Calculated properties

r2SCAN with HSE06 band edges gives CdSi3 on amorphous Al2O3 (remark: a learned potential made the glass; doubtful) a hole barrier of 4.298 eV.
r2SCAN with HSE06 band edges gives largely disordered Al3Ni on an amorphous Al2O3 substrate (remark: a learned potential made the glass; doubtful) a hole barrier of 4.929 eV.
r2SCAN with hybrid band edges predicts that amorphous Pr0.7La0.3O0.91N0.39 on GaN (remark: a learned potential made the glass; 4f levels left out) has a hole barrier of -0.694 eV.
r2SCAN with HSE06 band edges gives crystalline ReTi on an amorphous ZrO2 substrate (remark: a learned potential made the glass; doubtful) a hole barrier of 3.975 eV.
r2SCAN with HSE06 band edges predicts that Zr3Lu on an amorphous Al2O3 substrate (remark: a learned potential made the glass; doubtful) has a hole barrier of 4.662 eV.
r2SCAN with hybrid band edges gives amorphous Be0.9Ca0.1O/4H-SiC (remark: a learned potential made the glass) a hole barrier of 2.942 eV.
r2SCAN with HSE06 band edges predicts that NiZr on an amorphous SiO2 substrate (remark: a learned potential made the glass; doubtful) has a hole barrier of 5.49 eV.
r2SCAN with hybrid band edges gives amorphous Dy2Mg2O5 on GaN (remark: a learned potential made the glass; 4f levels left out) a hole barrier of 1.193 eV.